{"formula": "bare W(110)", "case": "surface W atom (bonded to 10 W, and to Ta of the adsorbate; 0.1 Å below the adsorbate-free surface's top heavy atom) beside intact adsorbed TaCl5, coverage 0.88 per nm²", "xc": "RPBE ΔSCF on r2SCAN+rVV10 geometries", "remark": "its lab check passed, but had no case like this; partly dissociated, with a bond stretched by over 18%; at best metastable, as a reacted form is lower", "core-level W 4f7/2 binding energy (from the Fermi level, calibrated to one measured line) [eV]": 30.80, "core-level W 4f7/2 binding-energy shift (relative to the substrate's own line) [eV]": -0.59}